Simulation summary

- CH3CH2CH2CH3* → CH3CH2CH2CH2* + H* on Co/Si-terminated CoSi(100): rev-vdW-DF2 (remark: the barrier may be too low, as DFT didn't follow the whole path) C-H distance in the transition state (breaking bond) 1.73 Å, magnitude of the transition state's imaginary frequency (rigid slab) 582 cm-1, net Bader charge on the adsorbate in the transition state -0.27 e, zero-point correction to the forward barrier -0.11 eV
- substitutional In atom in the top layer of Pt(111): rev-vdW-DF2 (remark: this method missed its lab check on pure metals) substitution energy (In taken from gaseous InH3 minus 3/2 H2, Pt returned to solid Pt) -4.17 eV, segregation energy (from the like site 4.6 Å deep, negative if this site is favored) -0.74 eV
- orthorhombic ZrO2 (zirconium oxide) (space group Pca21, no. 29), O-site P, on the 4a site with 3 Zr + 1 O neighbours at a mean 2.23 Å: G0W0@r²SCAN + r²SCAN relaxation energies (remark: an unsure finite-size correction; the host's gap may be too narrow; not converged with the cell's size; not checked against measurements) transition level above valence band (+5/+3) 2.57 eV
- amorphous InGaZnO4, O atom (bonded to 3 Ga; 3.35 Å from the defect) at interstitial H (charge -1; as H on metal; nearest metals In at 1.8 Å, Zn at 2.0 Å, Ga at 2.9 Å, Ga at 3.0 Å and Ga at 3.2 Å): LAK on r²SCAN geometries (remark: such values missed their lab check; a learned potential made the glass; usually not the lowest form at this charge; includes a lasting rearrangement of the glass) quadrupole coupling C_Q of ¹⁷O 3.70 MHz
- hexagonal GaN (gallium(III) nitride) (space group P63mc, no. 186), wurtzite structure, under a constant hydrostatic pressure of 8 GPa, in tension along [2-1-10], other stresses relaxed, stress and strain counted from the hydrostatic state: r2SCAN strain enthalpy (at 15% tensile strain) 184.6 meV/atom, strain enthalpy (at 17.5% tensile strain) 238.9 meV/atom, strain enthalpy (at 20% tensile strain) 295.4 meV/atom, strain enthalpy (at 22.5% tensile strain) 352.6 meV/atom, strain enthalpy (at 23.8% tensile strain) 380.5 meV/atom
- 4H-SiC (space group P63mc), Ge on Si's site next to interstitial H, 4H polytype, charge 0, spin 1/2, on the quasi-cubic site of Si, about Cs symmetry, nucleus: Si with 4 C at 1.88 to 1.89 Å, 3.95 Å from the atom with the most spin: HSE06 (remark: this charge is never the stable one) net spin on the atom (in its Voronoi cell) 0.018 electrons, net s spin on the atom (in its PAW sphere) 0.003 electrons, net p spin on the atom (in its PAW sphere) 0.010 electrons, net d spin on the atom (in its PAW sphere) 0.001 electrons
- splitting of surface-bound Ir(CH3C(O)CC(CH3)O)(CO)2 into surface-bound Ir(CO)2 and CH3C(O)CC(CH3)O on iridium(211): r²SCAN+rVV10//rev-vdW-DF2 (remark: the same calculation in rev-vdW-DF2 missed its lab check) activation barrier from the adsorbed reactant 0.38 eV
- the gas-phase ligand exchange RhCp(CO)2 + AlCl3 → RhCl(CO)2 + AlCpCl2: ωB97X-D3(BJ) reaction entropy at 298 K and 1 bar 25.7 J/(mol K), zero-point contribution to the reaction enthalpy -0.8 kJ/mol
- aqueous oxidation of the Si-Si bond of SiH2(OH)-SiH2BH3⁻ (a cluster model of boron-doped silicon) by peracetic acid, 3 further explicit waters, etchant at 1 mol/L, multistep oxidation: PBE0-D3(BJ)/SMD//B3LYP-D4 (remark: this method missed its lab check; the change with temperature is unreliable) log10 of the Eyring rate per bond in s⁻¹ (80 °C, 1 mol/L of etchant) -2.2
- gas-phase dissociative electron attachment e⁻ + MoO(OMe)2 → MoO(OMe) + OCH3⁻: PBE0-D3(BJ)//ωB97X-D3(BJ) (remark: not checked against measurements; a ground state's spin is unsure) thermochemical threshold energy at 0 K 2.19 eV
- Hf0.5Zr0.5O2 (polar orthorhombic Pca2₁) doped with Sc on 6.25% of the cation sublattice and charge-balanced by vacancies on 1.56% of O sites, (111) film at +1% biaxial strain, one quasi-random Hf15Zr15Sc2O63 cell, uniform polarization reversal through the tetragonal structure: r2SCAN (remark: the same calculation in r2SCAN+rVV10 missed its lab check; real films switch at far lower fields) intrinsic coercive field from the path's steepest slope (forward) 11.2 MV/cm, intrinsic coercive field from the path's steepest slope (backward) 10.4 MV/cm
- rutile-type TiO2, (101) film clamped to the lattice of SnO2, space group Pc, the ideal rutile cell's axes: LDA (remark: not checked against measurements) lattice constant a 4.700 Å, lattice constant b 4.724 Å, lattice constant c 2.906 Å, volume per formula unit 32.17 Å³, largest deviation of a cell angle from 90° 4.2 degrees